- Al2GaInO6 [No. 8], (001)-plane biaxial strain: -0.5%: LDA electron effective mass m* 0.30 m₀
- Al4As3Sb [No. 160], under 4 GPa: PBE electron effective mass m* 0.32 m₀
- Mg3P2 [P-3m1]: WC electron effective mass m* 0.34 m₀
- SSeSn, 2D sheet: LDA (remark: doubtful) electron effective mass m* 0.33 m₀
- Hg2Li3O6Sb [No. 12]: r²SCAN electron effective mass m* 0.34 m₀
- CsMgI3 (cesium magnesium iodide) [No. 194], in the CsMnI3 lattice: LDA electron effective mass m* 0.54 m₀
- AlGa3O6 [No. 8], ε_[010] = -3.6%, uniaxial: PBE+D3 electron effective mass m* 0.27 m₀
- H2KO3PS [No. 8], (010)-plane biaxial strain: -0.5%: PBEsol electron effective mass m* 0.45 m₀
- GeN8Si3Sn2 [No. 6], (001)-plane biaxial strain: +1.5%: revPBE+D3(BJ) electron effective mass m* 0.33 m₀
- SnC (tin carbide) [No. 156]: TASK electron effective mass m* 0.09 m₀
- HfO2 [Pca21], -0.8% uniaxial strain along [010]: SCAN electron effective mass m* 1.84 m₀
- Co2Sb2TiZr [No. 115]: r²SCAN (remark: doubtful) electron effective mass m* 1.74 m₀